Calculated properties

| Compound | Space group | Functional | ΔE$_{f}$ [eV atom⁻¹] |
|---|---|---|---|
| GaAl$_{2}$PtSr$_{2}$ | P$\bar{6}$m2, #187 | DFT (LDA) | -0.59 |
| Ta4GeSn3 | Cm | DFT-HSE06 | 0.18 |
| Ga$_{2}$Ag$_{2}$S$_{3}$Se | C2, #5 | PET-OMAD-S (machine-learned potential) | -0.49 |
| InPt$_{2}$Sc | P4/mmm, #123 | optB88-vdW | -0.90 |